First-principles data

formula; space group; theory; superconducting temperature by anisotropic Eliashberg theory [K]; measured
Hg3Tl; Pm-3m; anisotropic Eliashberg theory in PBEsol; 2.5; -
CuCdSb; F-43m; anisotropic Eliashberg theory in PBEsol; 0.0; -
rock-salt thorium monophosphide; -; anisotropic Eliashberg theory in PBEsol; 0.0; -
AgAu2; I4/mmm; anisotropic Eliashberg theory in PBEsol; 0.0; -
La2IrIn8; P4/mmm; anisotropic Eliashberg theory in PBEsol; 0.0; -
SrSn5; Immm; anisotropic Eliashberg theory in PBEsol; 2.4; -
Ta2GaC MAX phase; -; anisotropic Eliashberg theory in PBEsol; 0.3; -
HfTe; P4/nmm; anisotropic Eliashberg theory in PBEsol; 2.9; -
IrPtP; F-43m; anisotropic Eliashberg theory in PBEsol; 6.1; -
Li2IrGa3; P-3m1; anisotropic Eliashberg theory in PBEsol; 4.7; -
Li2Cu3Al; R-3m; anisotropic Eliashberg theory in PBEsol; 0.0; -
YbAl2; Fd-3m; anisotropic Eliashberg theory in PBEsol; 0.0; -
fluorite-type AuGa2; -; anisotropic Eliashberg theory in PBEsol; 0.8; superconducting temperature = 1.14 K (fluorite, single crystal, ac susceptibility)
SrAu3Be; P4mm; anisotropic Eliashberg theory in PBEsol; 1.1; -
TaNb2GaB4; P-6m2; anisotropic Eliashberg theory in PBEsol; 0.5; -
Li2As; Fm-3m; anisotropic Eliashberg theory in PBEsol; 5.0; -